{"compound": "Ag₂LiSbTe₄", "space_group": "I-42m", "method": "DFT-PBEsol", "frequency of the lowest Γ-point optical mode (negative values denote imaginary frequencies) [1/cm]": 11.87}